First-principles data

InN, substitutional chlorine impurity at the nitrogen site, substitution level 1/18; r2SCAN; calculated HOMO-LUMO energy gap ΔE_HL 0.000 eV